Calculated properties

compound, symmetry, functional, absorption of a small sphere in water (400 to 700 nm) [μm²/μm³], absorption of a small sphere in water (700 to 1350 nm) [μm²/μm³]
Sc3SbSe2, C2/c, r²SCAN, 15, 18
PtSnP, P21/c, r²SCAN, 6.8, 2.4
CaLaAgSi3, Fmmm, r²SCAN, 12, 6.2
ZnSbF6, R-3, r²SCAN, 0.29, 8.2
Zr5TaRu4, P4/mmm, r²SCAN, 12, 4.6
Ti3AlC4, Pm-3m, r²SCAN, 16, 7.4
Nb6WIr, Amm2, r²SCAN, 12, 2.9
WCr4Ga, F-43m, r²SCAN, 8.9, 2.1
Sr2Pd4CuGe3, P-4m2, r²SCAN, 31, 5.9
Ca2Pt2Zn15, R-3m, r²SCAN, 16, 2.5
RbNaAl2Si2, P4mm, r²SCAN, 7.0, 1.6
Y6InGe2Te3, C2/m, r2SCAN+rVV10, 15, 8.3
SrGe2As2, R-3m, r2SCAN+rVV10, 5.7, 2.0
CaScIn2, Fm-3m, r²SCAN, 13, 6.8
BaPd5Si3, Cmcm, r²SCAN, 22, 5.4
Zr6ON, R32, r²SCAN, 15, 4.8